Calculated properties

crystal; system; theory; remark; highest occupied level of the slab (with C in the top atomic layer, relative to vacuum) [eV]; lowest unoccupied level of the slab (with C in the top atomic layer, relative to vacuum) [eV]; highest occupied level of the slab (with C in the second atomic layer, relative to vacuum) [eV]; lowest unoccupied level of the slab (with C in the second atomic layer, relative to vacuum) [eV]
clean Si(001)-2×1, strained by −3.0% in its plane; neutral C atom on Si's site, 2.22 nm² cell; r2SCAN+rVV10; its k-points omit Γ, so the gap may be too wide; -5.23; -4.60; -5.28; -4.63